Calculated properties

LuPb2 (space group I4/mmm), (101) surface, 10.9 Å film | PBEsol+D3(BJ) | work function: 3.79 eV
CaSnF6(001) (space group Fm-3m, cubic), t_film = 8.4 Å | WC | electron affinity: 4.10 eV
Sc3GaO(10-10) (space group P63/mmc, hexagonal), t_film = 5.3 Å | r2SCAN meta-GGA (remark: doubtful) | density of states within about 0.2 eV of the Fermi level: 0.641 states/eV per atom
Sn2GeS3Se3 (space group P3m1, trigonal), neutral point defect Ge_Sn (site 2 of 2), 36 atoms per supercell, pure elements as reference | HSE06+D3(BJ) (remark: doubtful: it includes the strain energy of another functional's geometry) | formation energy: 0.91 eV
ordered MoS1.5Te0.5 (space group Pmm2, orthorhombic), point defect Fe_Mo (site 4 of 4), 1-in-8 replacement | r2SCAN+rVV10 | substitution energy: 3.15 eV
LaFe2AlO6 (space group Imm2), (100) surface, 8.4 Å film | DFT (PBEsol) | magnetic moment: 0.78 μB/atom
ScCu9In2 (space group C2/m, monoclinic), neutral point defect V_In, 36-atom host supercell | HSE06 hybrid DFT | density of states within about 0.4 eV of the Fermi level: 0.365 states/eV per atom
Ag2SiTe3(010) (space group P21/c, monoclinic), t_film = 10.9 Å | WC | calculated smallest direct gap: 0.901 eV
CdHg4S2Se3 (space group Cm, monoclinic) | r2SCAN meta-GGA | volume: 28.1 Å³/atom
In7GaAs4Sb4 (space group Pm, monoclinic), point defect Te_As (site 4 of 4), 1-in-8 replacement | r2SCAN meta-GGA | calculated gap between filled and empty levels: 0.000 eV
copper germanium selenide(110) (space group Cmc21, orthorhombic), t_film = 11.7 Å | LDA+U | electron affinity: 4.70 eV
ScHfSn (space group P4/nmm), (100) surface, 8.4 Å film | r2SCAN meta-GGA | mean distance to the nearest neighbour: 2.954 Å | distance between the film's outermost nuclei: 6.476 Å | shortest distance between two atoms: 2.901 Å
Hf4Se7Te (space group P3m1), neutral Te interstitial, 36-atom cell, from the pure elements | HSE06+D3(BJ) (remark: doubtful: it includes the strain energy of another functional's geometry) | formation energy: 1.82 eV
Ba3In2O5Cl2 (space group I4/mmm), neutral Cl vacancy, 24-atom cell, from the pure elements | r2SCAN meta-GGA | formation energy: 4.42 eV
Sc3Ru2Co (space group C2/m, monoclinic), point defect Fe_Ru, 1-in-8 replacement | DFT (PBEsol) | substitution energy: 0.98 eV
NbRhAs2 (space group Pnma, orthorhombic) | DFT (PBEsol) (remark: without LO-TO splitting) | highest zone-center phonon: 275 cm-1